Task: estimate the r²SCAN result for Ag₂Cr₂RhS₆ in C2/m.
Answer: plasma frequency 0.45 eV, rms Fermi velocity 1.12 ×10⁵ m/s, resistivity times mean free path 292 ×10⁻¹⁶ Ω m², lowest plasma frequency 0.40 eV, highest plasma frequency 0.52 eV and resistivity times mean free path along best axis 226 ×10⁻¹⁶ Ω m²

Task: estimate the r²SCAN result for Sc8Hf in I4/mmm.
Answer: plasma frequency 1.87 eV, rms Fermi velocity 1.63 ×10⁵ m/s, resistivity times mean free path 26.1 ×10⁻¹⁶ Ω m², lowest plasma frequency 1.54 eV, highest plasma frequency 2.39 eV and resistivity times mean free path along best axis 16.2 ×10⁻¹⁶ Ω m²

Task: estimate the r²SCAN result for Y₂Pt₃ZnGa₄ in P4̄m2.
Answer: plasma frequency 5.05 eV, rms Fermi velocity 5.87 ×10⁵ m/s, resistivity times mean free path 12.1 ×10⁻¹⁶ Ω m², lowest plasma frequency 2.92 eV, highest plasma frequency 5.83 eV and resistivity times mean free path along best axis 9.20 ×10⁻¹⁶ Ω m²

Task: estimate the r²SCAN result for AgAl3(BO3)4 in R32.
Answer: plasma frequency 0.57 eV, rms Fermi velocity 1.12 ×10⁵ m/s, resistivity times mean free path 189 ×10⁻¹⁶ Ω m², lowest plasma frequency 0.43 eV, highest plasma frequency 0.77 eV and resistivity times mean free path along best axis 107 ×10⁻¹⁶ Ω m²